a free-standing (011) film of 8 cation layers cut from polar orthorhombic (Pca21) ZrO2 (polar axis c, with 3 H2O taken up on each face per 38 Å² cell) was studied in r2SCAN+rVV10 (remark: not checked against measurements), where its effective co-ordination number of cation layer 7, counting inwards from the face with positive bound polarisation charge equals 6.6 and its effective co-ordination number of cation layer 8, counting inwards from the face with positive bound polarisation charge equals 6.4.